Computed values

## L21-Ni₂TiAl
PBEsol, Reuss's bound at 300 K results
PBEsol Reuss bulk modulus KR at 300 K: 173 GPa

## CaCeHg₂ intermetallic (Fm3̄m)
PBEsol, Reuss's bound at 300 K results
PBEsol Reuss bulk modulus KR at 300 K: 51 GPa

## Heusler Ni₂ZrAl
PBEsol, Reuss's bound at 300 K results
PBEsol Reuss bulk modulus KR at 300 K: 159 GPa

## GaAl₃ intermetallic (Pm3̄m)
PBEsol, Reuss's bound at 300 K results
PBEsol Reuss bulk modulus KR at 300 K: 66 GPa